Calculated properties

When O-site F in Na₂Te₂O₅ (#15) (site 8f at 0.15 0.5 0.25) is calculated with r2SCAN with HSE06 band edges, the zero-phonon line energy E_ZPL for capture of a hole by the defect with charge -1 is 2.39 eV, the reorganization energy for hole capture by the q = -1 defect is 1.56 eV, the mean phonon energy ħω for hole capture at q = -1 is 29 meV, the crossing-point barrier for nonradiative multiphonon hole capture by the center in charge state -1 is 0.11 eV, the PL peak position for radiative hole capture by the -1 charge state is 0.82 eV and the PL band width W(300 K) for hole capture by the -1 state is 0.70 eV.
When Nb vacancy in Rb2AgNbS4 (Fddd) is calculated with r2SCAN+rVV10 with HSE06 band edges (remark: further charges may be stable), the zero-phonon line energy E_ZPL for capture of a hole by the defect with charge 0 is 1.63 eV, the reorganization energy for hole capture by the q = 0 defect is 1.30 eV, the mean phonon energy ħω for hole capture at q = 0 is 12 meV, the Huang–Rhys factor (lower bound) for hole capture in the 0 charge state is 108.7 and the crossing-point barrier for nonradiative multiphonon hole capture by the center in charge state 0 is 0.02 eV.